Computed values

According to DFT (PBE), monoclinic Na3Ag2Cl5 (space group No. 12) has an E_form of -1.28 eV atom⁻¹. According to DFT (PBE), orthorhombic Ga2PAs (space group No. 46) has an E_form of -0.40 eV atom⁻¹. At the PET-MAD-S 1.6 (machine-learned potential) level, trigonal GeSb4Te7 (remark: doubtful: it includes the strain energy of another functional's geometry) shows an E_form of -0.12 eV atom⁻¹. When it is measured, the formation enthalpy is -135.32 kJ/mol (layered tetradymite-like, 298 K, silver-saturated, extrapolated from 455-505 K, EMF of galvanic cells). According to DFT (PBEsol), PtGa4 (space group Ccce) has an E_form of -0.31 eV atom⁻¹. According to DFT-LDA, monoclinic InGa4Sb5 (space group No. 8) has an E_form of -0.11 eV atom⁻¹. According to SevenNet-0+D3(BJ) (machine-learned potential), rhombohedral GaAl3O6 (space group No. 148) (R-3-ordered, unlike-pair fraction 50%) has an E_form of -2.83 eV atom⁻¹. At the optB88-vdW level, monoclinic MgHgW2O8 (space group No. 3) (remark: doubtful: it includes the strain energy of another functional's geometry) shows an E_form of -2.28 eV atom⁻¹. At the MACE-MPA-0 (machine-learned potential) level, orthorhombic Eu2MgO3 (space group No. 71) shows an E_form of -2.74 eV atom⁻¹. According to DFT (PBE), TlGaAlP3 (space group Imm2) has an E_form of -0.25 eV atom⁻¹. At the DFT-LDA level, c-ZrO2 shows an E_form of -3.87 eV atom⁻¹. Experimentally, ZrO2 (phase not stated) has a formation enthalpy of -1080 kJ/mol (298 K). At the r2SCAN meta-GGA level, Mo3SnSe8 (space group P-6m2) (remark: doubtful: it includes the strain energy of another functional's geometry) shows an E_form of -0.51 eV atom⁻¹. According to PBE+D3(BJ), InAlPAs (space group Pmm2) (remark: doubtful: it includes the strain energy of another functional's geometry) has an E_form of -0.32 eV atom⁻¹. At the optB88-vdW level, rhombohedral YSc2InN4 (space group No. 166) (remark: doubtful: it includes the strain energy of another functional's geometry) shows an E_form of -1.56 eV atom⁻¹. At the PET-MAD-S 1.6+D3(BJ) (machine-learned potential) level, hexagonal HfSiC2 (space group No. 186) shows an E_form of -0.21 eV atom⁻¹. According to PET-OMat-S (machine-learned potential), trigonal ScGe2SbTe5 (space group No. 156) (remark: doubtful: it includes the strain energy of another functional's geometry) has an E_form of -0.40 eV atom⁻¹. At the MACE-MPA-0 (machine-learned potential) level, HfZr2O6 (space group P-3m1) shows an E_form of -3.52 eV atom⁻¹. At the DFT (PBE) level, rhombohedral Cd3Hg2Te5 (space group No. 160) shows an E_form of -0.34 eV atom⁻¹. According to PBE+U, cubic K3FeF6 (space group No. 225) has an E_form of -2.93 eV atom⁻¹. At the DFT-LDA level, orthorhombic AlB5As6 (space group No. 38) shows an E_form of 0.50 eV atom⁻¹. At the DFT (PBEsol) level, orthorhombic Pt3Zn3Sn2 (space group No. 25) shows an E_form of -0.30 eV atom⁻¹. At the DFT-LDA level, HfWO5 (space group Pm) (remark: doubtful: it includes the strain energy of another functional's geometry) shows an E_form of -3.01 eV atom⁻¹. At the DFT (PBEsol) level, MgCu2GeTe4 (space group I-4) shows an E_form of -0.22 eV atom⁻¹. At the MACE-MPA-0 (machine-learned potential) level, hexagonal HfNbN2 (space group No. 187) shows an E_form of -1.45 eV atom⁻¹. According to DFT (PBE), Zr2SiN4 (space group I-42d) has an E_form of -1.32 eV atom⁻¹. At the rVV10 level, trigonal Ti2ZrVSe8 (space group No. 164) shows an E_form of -1.00 eV atom⁻¹. According to SevenNet-l3i5 (machine-learned potential), zinc-blende SnGe has an E_form of 0.01 eV atom⁻¹. At the rSCAN level, monoclinic Y2HfTiO7 (space group No. 8) (remark: doubtful: it includes the strain energy of another functional's geometry) shows an E_form of -3.69 eV atom⁻¹. According to MACE-MPA-0 (machine-learned potential), cubic LuMg2 (space group No. 227) has an E_form of -0.03 eV atom⁻¹. At the MACE-MPA-0 (machine-learned potential) level, trigonal InGaAlSb3 (space group No. 156) shows an E_form of -0.13 eV atom⁻¹. At the DFT (PBEsol) level, rhombohedral Ag2F3 (space group No. 167) shows an E_form of -0.97 eV atom⁻¹. According to SevenNet-l3i5 (machine-learned potential), orthorhombic Sr2ZrSnO6 (space group No. 53) has an E_form of -2.73 eV atom⁻¹. According to PET-OMat-S (machine-learned potential), trigonal GaB3N2P2 (space group No. 156) (remark: doubtful: it includes the strain energy of another functional's geometry) has an E_form of 0.13 eV atom⁻¹.